{"compound": "trigonal As2 Ba1 La1 Ni2(11-20) surface", "space_group": "#164", "system": "6.2 Å thick", "method": "HSEsol", "calculated electronic band gap [eV]": 0.00}
{"compound": "monoclinic Cd3 Mg1 S1 Se1 Te2", "space_group": "#8", "method": "PBEsol", "incompressibility [GPa]": 46}